Computed values

Formula  Symmetry  measured  Theory  ΔH_f [eV atom⁻¹]
intermetallic Ba3In3Sn  C2/m  -  r2SCAN meta-GGA  -0.61
KPb2OsO6  P21/c  -  r2SCAN meta-GGA  -1.32
intermetallic RhPd2  I4/mmm  -  r2SCAN meta-GGA  0.05
Sc3AuGe3  C2/m  -  r2SCAN meta-GGA  -0.80
intermetallic WNi6Pd  P4/mmm  -  r2SCAN meta-GGA  0.00
Sr3Mg2P4 (strontium magnesium phosphide)  C2/m  -  r2SCAN meta-GGA  -1.15
intermetallic SrPd3Au2  P6/mmm  -  r2SCAN meta-GGA  -0.52
indium monoarsenide  P42/mnm  InAs (F-43m): formation enthalpy = -0.304 eV/atom (298 K)  r²SCAN+rVV10  -0.28
Ag5Mn2Cl12 (silver manganese chloride)  C2/m  -  r²SCAN+U  -0.88
intermetallic Y2ScAu  Imm2  -  r2SCAN meta-GGA  -0.44
TmSnGe (thulium tin germanide)  Cmcm  -  r2SCAN meta-GGA  -0.63
zinc polonide  P63mc  -  r²SCAN+rVV10  -0.27
intermetallic Ti2NiRh5  Pbam  -  r2SCAN meta-GGA  -0.64
Pb2VO2F5  P-1  -  r2SCAN meta-GGA  -2.63
Cl2 F1 Pu1  R3m  -  r²SCAN+rVV10  -3.04
intermetallic La11Pd4Al9  Cmmm  -  r2SCAN meta-GGA  -0.58
CsLiZn2H6 (cesium lithium zinc hydride)  C2/c  -  r2SCAN meta-GGA  -0.21
Au1 La1 O1 Te1  P4/nmm  -  r2SCAN meta-GGA  -1.99
Ti2VZnC (titanium vanadium zinc carbide)  P4/mmm  -  r2SCAN meta-GGA  -0.48
Sc2NiPt3Si4 (scandium nickel platinum silicide)  P-4m2  -  r2SCAN meta-GGA  -0.98
Cl8 H2 Rb1 Ta1  P-1  -  r²SCAN+rVV10  -1.45
Cl1 N2 Rb2  C2/m  -  r²SCAN+rVV10  -1.05
BaBr3 (barium bromide)  P21/m  -  r²SCAN+rVV10  -1.88
Ba2CuAu6Sn  C2/m  -  r2SCAN meta-GGA  -0.49